| compound | symmetry | case | functional | result |
|---|---|---|---|---|
| CaGe4O9 | C2 | - | PBEsol | CBM effective mass 0.35 mₑ |
| HfPd3 | R-3m, No. 166 | - | TM | computed bandgap energy 0.00 eV |
| RbMgIrCl6 | P312 | - | SevenNet-l3i5 (machine-learned potential) | E_f -1.31 eV/atom |
| BiTe2 | C2/m, No. 12 | two-dimensional structure, 1-layer | HISS | EA 4.14 eV |
| Ti5Se4(110) slab | I4/m, No. 87 | slab thickness = 13.6 Å | HSE06 | average DOS within approximately ±0.2 eV of the Fermi level 0.469 states/eV per atom |
| LiRaFeF6(11-20) slab | P312, No. 149 | slab thickness = 10.6 Å | HSE06 | highest spin magnetic moment among all atomic sites 4.259 μB |
| InGa5Te4S2 | Cm, No. 8 | - | HSE06+D3(BJ) | computed bandgap energy 1.58 eV |
| CrIrAl2 | Fm-3m | (110) surface, 8.5 Å film | PBEsol | average DOS within approximately ±0.2 eV of the Fermi level 0.376 states/eV per atom; electron spin polarization in an energy window around EF 21.30 %; highest spin magnetic moment among all atomic sites 3.182 μB |